First-principles data

* AgCuGa (space group P-6m2, hexagonal), neutral B(i) defect, 36-atom cell: hybrid DFT (HSE06) density of states within about 0.4 eV of the Fermi energy 0.236 states/eV per atom